1. VRu2Ga (Fm-3m), (110) surface, 4.2 Å film: hybrid DFT (HSE06) vacuum work function 4.71 eV